Crystal & Space group & Method & Result \\
\hline
tetragonal Al$_2$GaP$_2$N & I-4m2, #119 & PET-OMat-S+D3(BJ) (machine-learned potential) & c$_{44}$ 75.41 GPa; isotropic Poisson ratio (VRH) 0.258; estimated Vickers hardness (empirical correlation) 9.251 GPa; longitudinal wave velocity of the polycrystalline aggregate 7.430 km s⁻¹; transverse elastic wave velocity in the polycrystal 4.245 km s⁻¹; Debye temperature derived from elastic moduli 554.4 K \\
hexagonal VW$_2$N$_3$ & P-6m2, #187 & PET-OMat-S (machine-learned potential) & c$_{44}$ 131.4 GPa; isotropic Poisson ratio (VRH) 0.281; longitudinal wave velocity of the polycrystalline aggregate 6.625 km s⁻¹; transverse elastic wave velocity in the polycrystal 3.657 km s⁻¹; Debye temperature derived from elastic moduli 566.1 K \\
cubic AuScSi & F-43m, #216 & PBEsol & c$_{44}$ 64.10 GPa; isotropic Poisson ratio (VRH) 0.315; longitudinal wave velocity of the polycrystalline aggregate 4.864 km s⁻¹; transverse elastic wave velocity in the polycrystal 2.529 km s⁻¹; Debye temperature derived from elastic moduli 315.4 K \\
layered LiRhO2 & R-3m & PBEsol & c$_{44}$ 35.55 GPa; maximum zone-centre phonon frequency ω$_{max}$ of the modelled cell 544.2 cm^-1; isotropic Poisson ratio (VRH) 0.327; longitudinal wave velocity of the polycrystalline aggregate 5.632 km s⁻¹; transverse elastic wave velocity in the polycrystal 2.855 km s⁻¹; Debye temperature derived from elastic moduli 452.9 K \\